## Cu2Ge2Se3Te (Pm, monoclinic)
LDA results
theoretical energy gap: 0.00 eV

## HfTiS4 (P-3m1), -1.2% uniaxial strain along [0001]
optB88-vdW results
min. optical phonon freq. at Γ (imag. as negative): -45.06 cm⁻¹

## CrMnS4 (Cmmm, orthorhombic)
GGA-PBE results
remark: not the ground state
DOS within ~0.2 eV of EF: 0.654 states/eV per atom
electron spin polarization in an energy window around EF: 58.69 %
maximum spin magnetic moment on a single atom: 2.757 μB

## Cd2MgWO6 (I4/m), on the lattice of Sr2MgWO6
GGA-PBE results
conduction-band effective mass: 0.29 m_0